Calculated properties

free-standing (101) slab of tetragonal (P42/nmc) HfO2 with 5 cation layers, each surface loses 4 O per 45 Å² cell and gains 2 F per O lost, hkl referred to a 3.6 × 3.6 × 5.2 Å cell
functional: r2SCAN+rVV10
remark: not checked against measurements; it may have no barrier to the lower form; only metastable
surface stress σ_s parallel to the 7.13 Å side of the cell (+ tensile, − compressive): -1.34 N/m
surface stress f_⊥ (perpendicular to the 7.13 Å cell edge, positive for tension): -0.57 N/m
surface shear stress magnitude along the 7.13 Å cell vector: 0.03 N/m